Calculated properties

Crystal; Space group; System; Functional; Remark; Ionization energy [eV]
aluminum tungsten oxide Al2WO6; P-31m; (11-20) facet, 7.2 Å thick film; LDA; doubtful: the cell's symmetry or starting geometry may have kept it from a lower structure; 7.41
(110) half-Heusler ZrPdGe surface; -; 8.6 Å thick film; HSE06; -; 4.03
In3Ga2As4Sb; Cm; (010) surface, 4.2 Å film; PBEsol; -; 5.08
Zr4S5SeTe2; Pm; sheet, number of layers: 1; mBEEF; -; 5.54
RbLi2AcBi2 intermetallic; P-3m1; (11-20) facet, 7.3 Å thick film; BEEF-vdW; -; 3.64
potassium calcium bromide K2CaBr4; C2/m; (100) facet, 12.2 Å thick film; HSE06; -; 6.95
hafnium zirconium tin sulfide Hf2ZrSnS8; Pm; sheet, number of layers: 1; HSE03; -; 7.03
scandium indium nitride Sc2In3N5; R3m; (11-20) facet, 3.5 Å thick film; r2SCAN+D3(BJ)-ATM+SOC; -; 4.54
WMoSSe3; -; neutral selenium monovacancy (V_{Se}) (site 2 of 3) in a sheet, supercell size: 36 atoms; PBEsol; doubtful; 5.53
calcium lead tin oxide Ca2PbSnO6; -; (010) film, slab thickness of about 12 Å, indexed in the ordered cell, O atoms nearest the surface replaced with S; vdW-DF2; -; 6.68
(100) CdHg4Se4Te surface; I-4m2; 8.8 Å thick film; SCAN+rVV10; -; 5.34
francium gold selenide FrAuSe; Cmcm; (100) facet, 10.9 Å thick film; r2SCAN+D4; -; 4.11